DFT results

When Li6BeCl8 (P-42m) (temperature: 300) is calculated with Boltzmann equation in PET-MAD, on a structure that the potential relaxed and DFT didn't, the average lattice thermal conductivity at 300 K from the Boltzmann transport equation with a machine-learned potential is 2.54 W m-1 K-1, the κ_L along the highest-κ_L direction (BTE, MLIP, 300 K) is 2.79 W m-1 K-1, the lattice thermal conductivity along the least conductive direction at 300 K (BTE, machine-learned potential) is 2.42 W m-1 K-1, the anisotropy factor κ_lat(max)/κ_lat(min) at T = 300 K from the BTE with MLIP force constants is 1.15, the Tr(κ_L)/3 of the isotope-pure crystal at 300 K from the phonon Boltzmann equation with an ML interatomic potential is 2.59 W m-1 K-1 and the average phonon broadening relative to mode frequency at 300 K from the BTE with a machine-learning force field is 2.70 %. When SrPt2As2 (P21/c) is calculated with HSE06, the enthalpy of formation is -0.90 eV per atom.